Simulation summary

TASK predicts that an interstitial H defect in the near-interface region of a SiO2/4H-SiC(1-100) stack (depth of 5.6 Å in amorphous SiO2 from interface 2, 1 O neighbor(s) in charge state +1, 1 O neighbor(s) in charge state -1) (remark: one site in one model; includes a wider rearrangement of the stack; its rebonding leaves an atom further out short of a bond; involves a charge that breaks a bond of the interface's own; the H stays a proton, with its electrons on the stack's own atoms; not converged with the cell's size; its depth differs with its charge; the same calculation in HSE06 missed its lab check) has a +1/-1 trap level above the valence band edge of 4H-SiC of 0.55 eV.